Crystal	Space group	System	Method	Remark	Result
alpha-RbN3	I4/mcm	Sr substituting for Rb, 1 in 8	PBEsol	doubtful	net spin magnetisation per cell 0.235 μ_B; highest spin magnetic moment among all atomic sites 0.008 μ_B
rhombohedral potassium niobate	R3m	Zn dopant on a Nb site, 1 in 7	PBEsol+U	-	net spin magnetisation per cell 0.999 μ_B; highest spin magnetic moment among all atomic sites 0.057 μ_B
ordered In₀.₅Ga₀.₅As	R3	neutral As vacancy (site 1 of 4), 32-atom cell	PBEsol+D3(BJ)	doubtful: the moment doesn't fit the electron count, so bands are partly filled on this k-mesh	net spin magnetisation per cell 0.542 μ_B; highest spin magnetic moment among all atomic sites 0.065 μ_B
α-PbO2	Pbcn	Er substituting for Pb, 1 in 16	PBEsol	-	net spin magnetisation per cell 4.074 μ_B; highest spin magnetic moment among all atomic sites 3.067 μ_B
SrTaNO₂	P4mm	neutral Sr vacancy, 30-atom cell	HSE06	doubtful	net spin magnetisation per cell 2 μ_B
CaZrTeO6	P312	N substituting for O, 1 in 18	vdW-DF2	-	net spin magnetisation per cell 1 μ_B; highest spin magnetic moment among all atomic sites 0.548 μ_B
NiSe2V2O10	P-1	neutral Ni-on-Se antisite, 30-atom cell	r2SCAN	-	net spin magnetisation per cell 4.001 μ_B; highest spin magnetic moment among all atomic sites 1.596 μ_B
CaHf₂Ni₉	C2/m	Pt dopant on a Ni site (site 2 of 3), 1 in 27	AM05	doubtful	net spin magnetisation per cell 0.006 μ_B
CsRb₂BiF₆	R3	neutral F vacancy (site 1 of 2), 40-atom cell	PBEsol	-	net spin magnetisation per cell 1 μ_B; highest spin magnetic moment among all atomic sites 0.168 μ_B
Rb₂SeBr₄	I4/mmm	S dopant on a Br site, 1 in 16	r2SCAN	-	net spin magnetisation per cell 1 μ_B; highest spin magnetic moment among all atomic sites 0.283 μ_B
SrLa2P2N6	P-1	neutral P vacancy, 33-atom cell	PBEsol	-	net spin magnetisation per cell 1 μ_B; highest spin magnetic moment among all atomic sites 0.172 μ_B
gadolinium niobate	C2/c	Mg dopant on a Nb site, 1 in 4	PBEsol	-	net spin magnetisation per cell 25 μ_B; highest spin magnetic moment among all atomic sites 6.820 μ_B
Li₅HF₄	R-3m	neutral Li vacancy (site 2 of 3), 40-atom cell	r2SCAN+rVV10	-	net spin magnetisation per cell 1 μ_B; highest spin magnetic moment among all atomic sites 0.250 μ_B
Sc₂InN₃	Pmmm	neutral Sc vacancy (site 2 of 3), 48-atom cell	PBEsol+SOC	doubtful: the moment doesn't fit the electron count, so bands are partly filled on this k-mesh	net spin magnetisation per cell 1.855 μ_B; highest spin magnetic moment among all atomic sites 0.233 μ_B; maximum absolute site-resolved orbital moment m_orb 0.001 μ_B
CaTlSbCl₆	P312	neutral Sb self-interstitial, 27-atom cell	r2SCAN	-	net spin magnetisation per cell 1 μ_B; highest spin magnetic moment among all atomic sites 0.348 μ_B
MnB₂GeO₆	R-3	neutral O vacancy, 40-atom cell	PBEsol	-	net spin magnetisation per cell 20 μ_B; highest spin magnetic moment among all atomic sites 4.331 μ_B
Mg₂CdZn₂Se₅	P1	neutral Mg vacancy (site 2 of 2), 30-atom cell	PBEsol	doubtful: the moment doesn't fit the electron count, so bands are partly filled on this k-mesh	net spin magnetisation per cell 1.174 μ_B; highest spin magnetic moment among all atomic sites 0.208 μ_B
tellurium trioxide	P6₃22	neutral Te vacancy, 48-atom cell	LDA	-	net spin magnetisation per cell 6 μ_B; highest spin magnetic moment among all atomic sites 0.690 μ_B
Ga2Te5	I4/m	Cu substituting for Te (4-fold site), 1 in 20	r2SCAN+rVV10	-	net spin magnetisation per cell 1 μ_B; highest spin magnetic moment among all atomic sites 0.239 μ_B
AsOF	P21/c	Ge substituting for As, 1 in 8	LDA	-	net spin magnetisation per cell 1 μ_B; highest spin magnetic moment among all atomic sites 0.340 μ_B
potassium tantalate	C2/m	neutral O vacancy (site 2 of 3), 30-atom cell	r2SCAN+rVV10	-	net spin magnetisation per cell 2 μ_B
In₄Ga₄P₃As₅	P3m1	neutral In-on-As antisite (site 3 of 5), 48-atom cell	r2SCAN	doubtful	net spin magnetisation per cell 0.248 μ_B; highest spin magnetic moment among all atomic sites 0.025 μ_B
PbGeI₄	C2/m	Al dopant on a Pb site, 16.7% Al	r2SCAN	-	net spin magnetisation per cell 1 μ_B; highest spin magnetic moment among all atomic sites 0.447 μ_B
GaAl6N7	Imm2	C substituting for N (site 1 of 4), 7.14% C	revTPSS	-	net spin magnetisation per cell 1 μ_B; highest spin magnetic moment among all atomic sites 0.312 μ_B
α′-gallium(III) sulfide	Cc	Ta dopant on a Ga site (site 2 of 2), 1 in 12	WC	-	net spin magnetisation per cell 2 μ_B; highest spin magnetic moment among all atomic sites 0.993 μ_B
Ga₇N₃As₄	R3	neutral Ga vacancy (site 1 of 3), 42-atom cell	HSE06	doubtful	net spin magnetisation per cell 0.500 μ_B; highest spin magnetic moment among all atomic sites 0.125 μ_B
NaLiSiH₆	P312	neutral Na-on-Si antisite, 72-atom cell	PBEsol+D3(BJ)	doubtful	net spin magnetisation per cell 0.334 μ_B; highest spin magnetic moment among all atomic sites 0.025 μ_B
defect chalcopyrite manganese gallium selenide	-	Ge dopant on a Ga site (site 2 of 2), 25% Ge	TASK	-	net spin magnetisation per cell 9.059 μ_B; highest spin magnetic moment among all atomic sites 4.412 μ_B
thortveitite-type indium germanate	C2/m	Cu dopant on a Ge site, 1 in 6	r2SCAN+rVV10	-	net spin magnetisation per cell 1 μ_B; highest spin magnetic moment among all atomic sites 0.386 μ_B
Zn₄In₄PO₉	R3m	middle pair	PBEsol+U	-	net spin magnetisation per cell 1.997 μ_B; highest spin magnetic moment among all atomic sites 0.319 μ_B
Y2ScInN4	C2/m	neutral Sc vacancy (site 1 of 2), 32-atom cell	PBEsol	-	net spin magnetisation per cell 2.921 μ_B; highest spin magnetic moment among all atomic sites 0.387 μ_B
RbFeGaF₆	P312	neutral O interstitial, 27-atom cell	BLYP	-	net spin magnetisation per cell 14 μ_B; highest spin magnetic moment among all atomic sites 3.969 μ_B